Calculated properties

formula  space group  system  theory  remark  result
alpha-cristobalite SiO2 (101) surface carrying 4.9 × 10¹⁴ single silanols/cm²  -  band of the symmetric C-H stretch of CH3 bonded to C (mixed with the antisymmetric C-H stretch of CH2 bonded to C and N; 3 modes per cell) at the reacting site after the step O-H* + Hf(NEtMe)4 → O-Hf(NEtMe)3* + HNEtMe, 1.6 nm² cell  r2SCAN+rVV10  such values missed their lab check in r2SCAN+rVV10; the product may have lower forms  harmonic frequency ω of the band's lowest-frequency mode 3009 cm⁻¹; highest harmonic frequency in the band 3015 cm⁻¹
WF6_ads + SiH3_ads → WF5_ads + SiH3F_ads over W(110)  -  -  harmonic transition-state theory on r2SCAN+rVV10//rev-vdW-DF2  the same calculation in rev-vdW-DF2 missed its lab check on barriers; an adsorbed state has a lower form, perhaps behind a barrier; DFT didn't follow the whole path  log₁₀(k1/s⁻¹), forward step, per site with θ = 1 for each adsorbed reactant, T = 200 °C 13.0; log₁₀(k1/s⁻¹), forward step, per site with θ = 1 for each adsorbed reactant, T = 300 °C 12.9; log₁₀(k1/s⁻¹), forward step, per site with θ = 1 for each adsorbed reactant, T = 400 °C 12.9
a-In–Ga–Zn–O with cation ratio In:Ga:Zn = 10:1:1  -  hydroxyl's O at interstitial H (charge +1)  r2SCAN with a full core hole  such values missed their lab check; a learned potential made the glass; some sites aren't minima in HSE06; some sites include a lasting rearrangement of the glass  O K-edge NEXAFS centroid shift scatter (1σ, N = 28 sites) 0.21 eV; per-atom defect-induced shift of the O K-edge centroid, averaged over the 6 O sites coordinated by 2 In 0.99 eV; shift of the intensity-weighted mean energy of the oxygen K-edge absorption from the same atom's defect-free value, averaged across the 7 sites where the absorber is bound to 2 In and 1 Zn 0.95 eV; per-atom defect-induced shift of the O K-edge centroid, averaged over the 13 O sites coordinated by 3 In 1.02 eV
a-In–Ga–Zn–O with cation ratio In:Ga:Zn = 1:1:2  -  O atom (bonded to 2 In and 2 Zn; 3.86 Å from the defect) at interstitial H (charge -1; as a hydroxyl; nearest metals Zn at 2.4 Å, Zn at 2.5 Å, Zn at 2.6 Å, Zn at 2.7 Å and In at 2.8 Å)  LAK on r2SCAN geometries  such values missed their lab check; a learned potential made the glass; it may ionize in a larger cell; metals trap two of the electrons, and in HSE06 such forms are almost never as stable as charge +1  oxygen-17 quadrupolar coupling C_Q -2.44 MHz
Pbcn-phase HfO2 supercell with substitutional doping of 12.5 Gd per 100 cations and 6.25 F per 100 anions  -  stress-free, one quasi-random Hf28Gd4O60F4 cell  r2SCAN+rVV10  -  V per cation 36.33 Å^3
amorphous HfF4  -  ligand transfer F* + Si(CH3)3(NMe2) → NMe2* + SiF(CH3)3, which hands NMe2 to a top Hf atom (originally bonded to 6 F), 1.39 nm² cell  RPBE//r2SCAN+rVV10  r2SCAN+rVV10 missed its lab check on barriers; one site of one small amorphous model  intrinsic activation energy (relative to the adsorbed reactant) 1.39 eV; relative energy of the transition state, with the separated reactants as zero 1.38 eV; reverse activation energy from the adsorbed products 0.85 eV; overall energy barrier, desorption included (largest energy rise from any state to any later state) 1.39 eV
beta-Si3N4  P63/m  Al on Si's site next to Ti on Si's site, charge 0, spin 1/2, about C1 symmetry, nucleus: Si with 4 N at 1.72 to 1.77 Å, 1.77 Å from the atom with the most spin, the lower in isotropic coupling's size of 2 such  DD-PBE0 on HSE06 geometries  the isotropic part lacks core polarization  isotropic part of the ²⁹Si hyperfine tensor 24.8 MHz; anisotropic part b of the silicon-29 hyperfine interaction (where A∥ = a + 2b) 0.22 MHz
a Si dangling bond (backed by three N) with P in place of the Si near the interface of Si3N4 on the polar faces of Al0.25Ga0.75N  -  1.0 Å into the amorphous Si3N4 from interface 2, the N face, (000-1), of Al0.25Ga0.75N against Si3N4  HSE06 hybrid DFT  one site in one model; this method missed its lab check  Fermi level position above the Al0.25Ga0.75N VBM where the stable charge state changes between 0 and -1 3.64 eV
substitutional Bi on the Pd site in amorphous Pd80Si20  -  mean over sites  RPBE on r2SCAN geometries  the same calculation in r2SCAN missed its lab check; a learned potential made the glass; some hops differ from the host atom's; sites were chosen for an easy hop of the host's atom  ΔEa vs Pd self-diffusion, vacancy hop (barrier difference − binding) -0.54 eV
N on O's site with added H near the interface of amorphous SiO2 on amorphous InGaZnO4 (model 2)  -  1.5 Å into the amorphous InGaZnO4 from interface 1  TASK  one site in one model; a metastable level in HSE06; the passivant doesn't stay bonded at the defect; a nearby site is lower; a lower state of another sort isn't counted; includes a wider rearrangement of the stack; an unsure charge correction; its depth differs with its charge; the same calculation in HSE06 missed its lab check  trap energy ET − EV for the +5/+4 transition, with respect to the a-InGaZnO4 valence band 1.08 eV
the reaction CHCHCHCHCHCH* → CHCHCHCCHCH* + H* on Rh(100)  -  -  r2SCAN+rVV10//rev-vdW-DF2  not checked against measurements  reaction energy at infinite separation of the adsorbed species -0.12 eV
Ge4Se3S  P-1  Co-on-Ge substitution (Co_Ge), an ordered alloy, on the 2i site with 1 S + 2 Se neighbours at a mean 2.53 Å, with the pure elements as reservoirs  r2SCAN+rVV10 with HSE06 band edges  not checked against measurements  formation energy with the Fermi level at midgap 0.54 eV; thermodynamically stable charge state at EF = E_VBM + Eg/2 -1 e
bare Au(111)  -  Cl atom (bonded to 3 Au of the surface) of the adsorbed product of the step MoCl5 → MoCl4* + Cl*, coverage 0.86 per nm²  PBEsol ΔSCF on r2SCAN+rVV10 geometries  not checked against measurements; the real surface's full reconstruction is left out; the product may have lower forms  Cl 2p3/2 binding energy shift relative to Cl bonded to H in gas-phase HCl (work function of the adsorbate-free surface added) -4.57 eV
a-In–Ga–Zn–O with cation ratio In:Ga:Zn = 2:1:2  -  O atom (bonded to 2 In, 1 Ga and 1 Zn; 3.94 Å from the defect) at interstitial H (charge -1; as H on metal; nearest metals In at 1.8 Å, Zn at 1.9 Å, Ga at 2.7 Å, Zn at 2.8 Å and In at 3.6 Å)  r2SCAN meta-GGA  such values missed their lab check; a learned potential made the glass; usually not the lowest form at this charge; includes a lasting rearrangement of the glass  oxygen-17 quadrupolar coupling C_Q 2.64 MHz; EFG tensor asymmetry 0.30
zinc-blende ZnS  F-43m  Zn vacancy (V_Zn), net spin 1 μB at charge +1 and 0 μB at charge 0  r2SCAN meta-GGA  the spin is unsure; one charge would lose its carrier to a band; such barriers missed their lab check, and real ones can be far lower  Eb,p (classical, CC diagram, q = 0 before capture) 0.06 eV
Co  P63/mmc  triangular Co island of 6 atoms on the (0001) surface, unreconstructed, one layer high on the crystal's own sites, 6×6 cell, bounded by B steps (triangular microfacets)  GGA-PBEsol  -  WF 4.65 eV
near-interface dangling-bond defect on a Si atom bonded to three other Si atoms, in HfO2/SiO2 on (001) silicon  -  0.6 Å into the Si from interface 4, the lower (001) face of Si against SiO2, total charge 0, reaction: Si• + HF → Si-F + H  HISS  one path at one site in one model; not checked against measurements  reaction energy from isolated reactants to isolated products 0.49 eV
bare monoclinic HfO2(-111)  -  F atom (bonded to B) of intact adsorbed BF3, coverage 0.76 per nm²  r2SCAN ΔSCF on r2SCAN+rVV10 geometries  its lab check passed, but had no case like this  F 1s BE (vs. E_vac of the adsorbate-free surface, one-point calibration to experiment) 691.29 eV
reaction MoCp2Cl2* → MoCpCl2* + (Cp)* on Mo(110) precovered with 6.8 Cl per nm²  -  1.75 nm² cell  RPBE//rev-vdW-DF2  the path may rise further; any barrier to entering the layer is left out; only an estimate, as no saddle converged  transition-state energy referenced to the vapour-phase reactant 2.44 eV
gaseous As(OH)(OiPr)  -  name: hydroxo(isopropoxo)arsenic  ωB97M-V//ωB97X-D3(BJ)  not checked against measurements  AIE 6.93 eV
bixbyite In2O3  Ia-3  Ag-on-In substitution (Ag_In), charge -1, spin 1/2, on the In site with 6 O at a mean 2.19 Å, about C2 symmetry, nucleus: Ag with 6 O at 2.12 to 2.52 Å, part of the defect and with the most spin  r2SCAN on HSE06 geometries  transition-metal guests' couplings missed their lab check; the orbital term is left out, and may be large  isotropic component of the silver-107 hyperfine tensor 115 MHz; silver-107 anisotropic hyperfine interaction parameter b (with A∥ = a + 2b) 30.6 MHz
gas-phase protolysis MoO2(acac)2 + (CH3)3CNH2 → MoO2((CH3)3CNH)(acac) + Hacac  -  Hacac: acetylacetone (enol), acac: acetylacetonate  transition-state theory with Eckart tunneling on PBE0-D3(BJ)//ωB97X-D3(BJ)  the same calculation in ωB97M-V missed its lab check on rates  log10(k∞/cm³ molecule⁻¹ s⁻¹) at 100 °C -18.1; log10(k∞/cm³ molecule⁻¹ s⁻¹) at 200 °C -17.8; log10(k∞/cm³ molecule⁻¹ s⁻¹) at 300 °C -17.5; log10(k∞/cm³ molecule⁻¹ s⁻¹) at 400 °C -17.3
SiH3SiH2SiH2 adsorbed on Ni-terminated δ-Ni2Si(100) (axes b < a < c) precovered with 22.9 Ni per nm²  -  1.05 nm² cell  rev-vdW-DF2  -  net atoms-in-molecules (AIM) charge of the adsorbate 0.24 e; adsorption-induced work function change -0.28 eV; largest harmonic frequency of the adsorbed species 2164 cm⁻¹
amorphous GaZnO_x (Ga/Zn = 1/2)  -  metal with the most spin at an O vacancy holding one H (charge 0; with one electron trapped on metals)  HSE06 on r2SCAN geometries  not checked against measurements; a learned potential made the glass; the isotropic part lacks core polarization; such forms are almost never the stable ones; some sites may ionize in a larger cell; some sites aren't minima in HSE06  average Fermi contact coupling A_iso of ⁶⁷Zn over the 8 sites where that is Zn 460 MHz; lowest isotropic ⁶⁷Zn hyperfine coupling constant among 8 sites where that is Zn 304 MHz; isotropic part of the ⁶⁷Zn hyperfine tensor, highest of 8 sites where that is Zn 723 MHz; 1σ scatter of the zinc-67 isotropic hyperfine interaction over 8 sites where that metal is Zn 172 MHz